Simulation summary

Task: estimate the PBEsol result for Cs<sub>4</sub>Si<sub>2</sub>AsP<sub>3</sub> (Cm, #8).
Answer: electron effective mass 0.54 m_0